First-principles data

nickel monosilicide (Pnma, #62), randomly distributed substitutional F on Si sites, 12.0 defects per 100 lattice sites, i.e. 24% of the Si sublattice / DFT-PBEsol (remark: the lattice partly rebuilt itself on relaxing; a cell changed shape, which a film might not allow; not fully relaxed) / typical F–F NN distance 2.59 Å / typical separation of F from its nearest Si neighbour 2.83 Å / typical separation of F from its nearest Ni neighbour 2.01 Å / typical Si–Si NN distance 2.57 Å / typical separation of Si from its nearest Ni neighbour 2.24 Å / typical Ni–Ni NN distance 2.58 Å